Zn3CdTe2Se2 [Amm2, #38] was studied in r2SCAN meta-GGA, where its conduction-band effective mass equals 0.11 m0.